DFT results

When an As-on-N substitution (AsN) (next to 3 Ca and 3 Zr) in Ca₄Zr₃TaN₈ (space group R-3m, No. 166) (sublattice concentration 1/16) is calculated with DFT-HSE06, the energy of substitution is 3.83 eV.
We ran SOGGA11 on a Co-on-Ge substitution (CoGe) in α-germanium(II) selenide (sublattice concentration 1/16) (remark: doubtful: it includes the strain energy of another functional's geometry) and found that its energy of substitution is 0.84 eV.
We ran optB88-vdW on a B-on-C substitution (BC) (site 3 of 4) in TaSi₃C₄ (space group P3m1, No. 156) (sublattice concentration 1/16) (remark: doubtful: it includes the strain energy of another functional's geometry) and found that its energy of substitution is 0.75 eV.
When a B-on-C substitution (BC) in HfTa₂AlC₂ (space group P6₃/mmc, No. 194) (sublattice concentration 1/16) is calculated with r2SCAN+SOC (remark: doubtful: it includes the strain energy of another functional's geometry), the energy of substitution is 0.65 eV.
We ran DFT-r2SCAN on a Ba-on-Ti substitution (BaTi) in tetragonal strontium titanium trioxide (sublattice concentration 1/8) and found that its energy of substitution is 10.85 eV.
We ran DFT-HSE06 on an Ag-on-Pt substitution (AgPt) in orthorhombic platinum monosilicide (sublattice concentration 1/16) and found that its energy of substitution is 2.75 eV.
We ran PET-OMAD-S (machine-learned potential) on a Ga-on-Ge substitution (GaGe) (site 2 of 4) in Sn₃Ge₄ (space group R-3m, No. 166) (sublattice concentration 1/24) and found that its energy of substitution is 0.12 eV.
We ran DFT-PBEsol on a Mo-on-In substitution (MoIn) in indium monoantimonide (space group P3m1, No. 156) (sublattice concentration 1/18) (remark: doubtful) and found that its energy of substitution is 2.92 eV.
When a Fe-on-Mo substitution (FeMo) in WMoRuNi (space group Pmm2, No. 25) (sublattice concentration 1/8) is calculated with DFT (LDA) (remark: doubtful: it includes the strain energy of another functional's geometry), the energy of substitution is 0.07 eV.
We ran r2SCAN+rVV10 on a Mn-on-Cu substitution (MnCu) in copper indium ditelluride (space group I-42d, No. 122) (sublattice concentration 1/10) (remark: doubtful) and found that its energy of substitution is 0.10 eV.
We ran DFT-PBEsol on a Si-on-P substitution (SiP) (site 2 of 2) in Hg₂Ge₂P₃As (space group C2, No. 5) (sublattice concentration 1/12) and found that its energy of substitution is 0.82 eV.
We ran WC on a Ge-on-Si substitution (GeSi) in wurtzite-stannite CZSiS (sublattice concentration 1/4) (remark: doubtful: it includes the strain energy of another functional's geometry) and found that its energy of substitution is 1.00 eV.
We ran DFT-r2SCAN on a Hf-on-Y substitution (HfY) in Y₂CoS₂Te₂O₁₄ (space group P-1, No. 2) (sublattice concentration 1/4) (remark: doubtful) and found that its energy of substitution is 2.05 eV.
When a Sn-on-W substitution (SnW) in Ba₂WO₅ (space group Pnma, No. 62) (sublattice concentration 1/4) is calculated with DFT-PBEsol, the energy of substitution is 7.11 eV.
We ran DFT-PBEsol on a Sb-on-Ge substitution (SbGe) (8-fold site) in Ca₅Ge₃ (space group I4/mcm, No. 140) (sublattice concentration 1/12) and found that its energy of substitution is -1.35 eV.
We ran DFT-r2SCAN on a Mg-on-Te substitution (MgTe) (4-fold site) in digallium pentatelluride (space group I4/m, No. 87) (sublattice concentration 1/40) and found that its energy of substitution is -1.47 eV.